* 4H-carborundum (P63mc), titanium–phosphorus complex (Ti_{Si}–P_{Si}), 4H, q = 0, S = 1/2, Si(k)–Si(k) sites, approx. C1 symmetry: HSE06 net spin on all the C atoms 0.08 electrons, net spin on all the P atoms 0.01 electrons, net spin on all the Si atoms 0.10 electrons, net spin on all the Ti atoms 0.81 electrons
* cubic diamond (carbon), tin–vacancy pair (V_{C}–Sn_{C}), spin-1/2 defect with charge -1, near-C_2h configuration: PBEsol on HSE06 geometries (remark: not a gapped ground state in this method) net spin on all the C atoms 0.98 electrons, net spin on all the Sn atoms 0.02 electrons